La2 O9 Si1 Ti2 (010) (C2/m, no. 12), terminated by Ti (out of TiO4) over 4 O (out of TiO4) and O; DFT (r2SCAN); surface energy: 1.31 J/m²
F13 K1 Sb4 (100) (I-4, no. 82), terminated by F over Sb, F, F, F, F and F; DFT (r2SCAN); surface energy: 0.24 J/m²